Simulation summary

HfO2(-111) (monoclinic, fluorinated, F coverage 18.3 nm⁻²), O atom (bonded to Ru, and to Hf of the surface) of intact adsorbed RuO4, coverage 0.76 per nm² / PBEsol ΔSCF on r2SCAN+rVV10 geometries (remark: its lab check passed, but had no case like this; the surface is metastable, as it has a lower form; a bond of the surface opens; less sure, as electrons probably drifted into a level that the hole pulls down) / O 1s core-electron binding energy (CEBE) from the adsorbate-free substrate's vacuum level on a scale anchored to one measured line: 539.09 eV / ΔEB(O 1s) relative to the substrate line: 1.26 eV
OH-terminated α-cristobalite SiO2(101) bearing 4.9 single Si–OH groups per square nanometer, surface O atom (bonded to H and Si, and to Al of the adsorbate; 0.1 Å below the adsorbate-free surface's top heavy atom) beside the adsorbed product of the step O-AlEt2* + H2O → O-AlEt(OH)* + C2H6 (earlier: AlEt3 monomer binds at O-H and loses Et as C2H6), coverage 0.61 per nm² / r2SCAN ΔSCF on r2SCAN+rVV10 geometries (remark: its lab check passed, but had no case like this; the product may have lower forms) / O 1s core-electron binding energy (CEBE) from the adsorbate-free substrate's vacuum level on a scale anchored to one measured line: 540.00 eV / ΔEB(O 1s) relative to the substrate line: 2.03 eV / O 1s initial-state shift vs. the substrate line: 1.71 eV / final-state contribution to the O 1s core-level shift relative to the substrate peak: 0.32 eV
amorphous Al2O3 with 7.2 F per nm², surface O atom (bonded to 2 Al; 1.9 Å below the adsorbate-free surface's top heavy atom) beside intact adsorbed InMe3, coverage 0.90 per nm² / r2SCAN ΔSCF on r2SCAN+rVV10 geometries (remark: its lab check passed, but had no case like this; one small patch, and a learned potential made the glass; the surface is metastable, as it has a lower form; at best metastable, as a reacted form is lower; a bond of the surface opens) / O 1s core-electron binding energy (CEBE) from the adsorbate-free substrate's vacuum level on a scale anchored to one measured line: 536.19 eV / ΔEB(O 1s) relative to the substrate line: -1.53 eV / O 1s initial-state shift vs. the substrate line: -1.76 eV / final-state contribution to the O 1s core-level shift relative to the substrate peak: 0.23 eV